Simulation summary

Y2Ni2Ga [Immm], +1.5% biaxial strain in the (001) plane | PET-OMat-S (machine-learned potential) | mean atomic volume: 19 Å³ per atom
HgZn2Se3 [Imm2, orthorhombic] | Stillinger-Weber (force field) | mean atomic volume: 24 Å³ per atom